Computed values

Task: estimate the r2SCAN result for Al1 K1 O2 in I$\bar{4}$2d, No. 122.
Answer: density ρ 2.84 g/cm3, energy relative to competing phases -146 meV atom⁻¹ and cohesive energy (E$_{coh}$) 5.34 eV per atom

Task: estimate the r²SCAN+rVV10 result for F6 Na2 Th1 in P321, No. 150.
Answer: density ρ 5.66 g/cm3, energy relative to competing phases -36 meV atom⁻¹ and cohesive energy (E$_{coh}$) 5.43 eV per atom

Q: What does r2SCAN give for Bi4FeS7 in C2/m?
A: The density ρ is 6.31 g/cm3.

Q: What does r2SCAN give for Ca1 F6 Mg2 in P6$_{3}$/mcm, No. 193?
A: The density ρ is 2.97 g/cm3, the energy relative to competing phases is 39 meV atom⁻¹ and the cohesive energy (E$_{coh}$) is 5.13 eV per atom.

Task: estimate the r²SCAN+U+rVV10 result for Ba2 Br1 Fe1 O3 in P4/nmm, No. 129.
Answer: density ρ 5.85 g/cm3 and energy relative to competing phases -14 meV atom⁻¹

Q: What does r²SCAN+rVV10 give for Ge1 Rb2 S3 in C2/m, No. 12?
A: The density ρ is 3.14 g/cm3, the energy relative to competing phases is -28 meV atom⁻¹ and the cohesive energy (E$_{coh}$) is 3.62 eV per atom.

Q: What does r2SCAN give for ReAl in P4/nmm?
A: The density ρ is 12.55 g/cm3, the energy relative to competing phases is -25 meV atom⁻¹, the cohesive energy (E$_{coh}$) is 5.93 eV per atom and the density of states at the Fermi energy is 0.15 per eV per atom.

Q: What does r²SCAN+rVV10 give for In2 Pb1 Te4 in P$\bar{3}$m1, No. 164?
A: The density ρ is 6.07 g/cm3, the energy relative to competing phases is 60 meV atom⁻¹ and the cohesive energy (E$_{coh}$) is 3.01 eV per atom.

Task: estimate the r²SCAN+U result for CoMnVO5 in C2/c.
Answer: density ρ 4.24 g/cm3

Q: What does r2SCAN give for Al3 Hf1 Ti1 Zr2 in P$\bar{6}$m2, No. 187?
A: The density ρ is 6.20 g/cm3, the cohesive energy (E$_{coh}$) is 5.17 eV per atom and the density of states at the Fermi energy is 0.41 per eV per atom.

Q: What does r²SCAN+rVV10 give for Br4 Fe1 Tl1 in Pnna, No. 52?
A: The density ρ is 4.95 g/cm3, the energy relative to competing phases is -43 meV atom⁻¹ and the cohesive energy (E$_{coh}$) is 3.01 eV per atom.

As measured, Zr4Al3 (P6/mmm) has a density of 5.3 g/cm³.
Task: estimate the PBE result for Zr4Al3 in P6/mmm.
Answer: density ρ 5.34 g/cm3, energy relative to competing phases -40 meV atom⁻¹, cohesive energy (E$_{coh}$) 5.48 eV per atom and density of states at the Fermi energy 0.55 per eV per atom

Task: estimate the r2SCAN result for Au1 Rb2 Sb1 in Cmcm, No. 63.
Answer: density ρ 5.36 g/cm3 and cohesive energy (E$_{coh}$) 2.47 eV per atom

Q: What does r2SCAN give for B4 Ti1 U1 in P6/mmm, No. 191?
A: The density ρ is 9.29 g/cm3, the energy relative to competing phases is -7 meV atom⁻¹, the cohesive energy (E$_{coh}$) is 6.68 eV per atom and the density of states at the Fermi energy is 0.45 per eV per atom.

When Sb2O3 (Pccn) is measured, the density is 5.76 g/cm³ (valentinite, printed as specific gravity). When Sb2O3 (phase not stated) is measured, the cohesive energy is 4.14 eV per atom (heats of formation).
Q: What does PBE give for valentinite (Sb$_{2}$O$_{3}$)?
A: The density ρ is 5.22 g/cm3, the energy relative to competing phases is -87 meV atom⁻¹ and the cohesive energy (E$_{coh}$) is 4.23 eV per atom.

Q: What does r²SCAN+rVV10 give for Au1 Cd2 Cs1 P2 in C2/m, No. 12?
A: The density ρ is 6.28 g/cm3 and the cohesive energy (E$_{coh}$) is 2.71 eV per atom.

Q: What does r²SCAN+rVV10 give for Ba1 Mg1 S4 Si1 in I222, No. 23?
A: The density ρ is 2.96 g/cm3, the energy relative to competing phases is 42 meV atom⁻¹ and the cohesive energy (E$_{coh}$) is 4.61 eV per atom.

As measured, IrTe2 (P-3m1) has a density of 10.3 g/cm³ (X-ray density).
Task: estimate the r²SCAN+D4 result for CdI2-type IrTe$_{2}$.
Answer: density ρ 10.14 g/cm3, energy relative to competing phases 39 meV atom⁻¹ and density of states at the Fermi energy 0.57 per eV per atom

Task: estimate the PBE result for Ba1 Si1 Tc1 in P4/nmm, No. 129.
Answer: density ρ 4.86 g/cm3, energy relative to competing phases 45 meV atom⁻¹, cohesive energy (E$_{coh}$) 4.75 eV per atom and density of states at the Fermi energy 1.29 per eV per atom

Task: estimate the r2SCAN result for Ca2 O6 Tc1 Ti1 in P2$_{1}$/c, No. 14.
Answer: density ρ 4.69 g/cm3, energy relative to competing phases 2 meV atom⁻¹ and cohesive energy (E$_{coh}$) 6.15 eV per atom

Q: What does r2SCAN give for Li3Mn2RhP3 in P4/nmm?
A: The density ρ is 3.80 g/cm3, the energy relative to competing phases is 47 meV atom⁻¹, the cohesive energy (E$_{coh}$) is 3.74 eV per atom and the density of states at the Fermi energy is 0.30 per eV per atom.

Q: What does r²SCAN+U give for Ag3 F7 Ni2 in Amm2, No. 38?
A: The density ρ is 6.11 g/cm3.

Q: What does r2SCAN give for N2 Na1 O6 Rb1 in Cm, No. 8?
A: The density ρ is 2.69 g/cm3 and the energy relative to competing phases is 28 meV atom⁻¹.

Q: What does r²SCAN+D4 give for Sb6 Se2 Te7 in P$\bar{3}$m1, No. 164?
A: The density ρ is 6.23 g/cm3, the energy relative to competing phases is 23 meV atom⁻¹ and the density of states at the Fermi energy is 0.01 per eV per atom.

Q: What does r2SCAN give for Ca1 F6 Ni1 in P$\bar{3}$1c, No. 163?
A: The density ρ is 3.37 g/cm3 and the cohesive energy (E$_{coh}$) is 4.18 eV per atom.

Q: What does rev-vdW-DF2 give for S1 Te2 Ti2 in P$\bar{3}$m1, No. 164?
A: The density ρ is 5.87 g/cm3 and the density of states at the Fermi energy is 0.274 per eV per atom.

Task: estimate the r2SCAN result for Cu2 O4 Tl1 V1 in P4$_{2}$/m, No. 84.
Answer: density ρ 4.59 g/cm3, energy relative to competing phases 92 meV atom⁻¹ and cohesive energy (E$_{coh}$) 4.65 eV per atom

Experimentally, S8O (Pca21) has a density of 2.13 g/cm³.
Q: What does r²SCAN+D4 give for S8O in Cmc21?
A: The density ρ is 2.05 g/cm3 and the energy relative to competing phases is 60 meV atom⁻¹.

Task: estimate the r²SCAN+U result for Ba1 Co2 O5 Y1 in P4mm, No. 99.
Answer: density ρ 6.17 g/cm3, energy relative to competing phases 21 meV atom⁻¹ and density of states at the Fermi energy 0.09 per eV per atom

Task: estimate the r2SCAN result for Co1 Si1 Zr1 in P4/nmm, No. 129.
Answer: density ρ 6.60 g/cm3, cohesive energy (E$_{coh}$) 5.83 eV per atom and density of states at the Fermi energy 0.757 per eV per atom

Task: estimate the r2SCAN result for Ca2MnAs2 in Cmc21.
Answer: density ρ 3.88 g/cm3 and cohesive energy (E$_{coh}$) 3.80 eV per atom

Q: What does r2SCAN give for FeNi3N in Pm-3m?
A: The density ρ is 7.87 g/cm3, the energy relative to competing phases is 174 meV atom⁻¹, the cohesive energy (E$_{coh}$) is 4.62 eV per atom and the density of states at the Fermi energy is 0.97 per eV per atom.